DFT results

Pd₆Fe₇ (Pbam, orthorhombic) by r²SCAN -> ΔE for the lowest-energy site swap of two unlike atoms 0.47 eV
BaSi (Cmcm, orthorhombic) by r²SCAN (remark: another defect is cheaper) -> ΔE for the lowest-energy site swap of two unlike atoms 4.29 eV